r2SCAN meta-GGA run on CeNi₂GeP in No. 107 finished: largest atomic moment = 0.65 μB, magnetisation = 0.00 T, size of the spin polarisation at Fermi level = 0.0 %, lead of parallel spins over the best other order = -26 meV per magnetic atom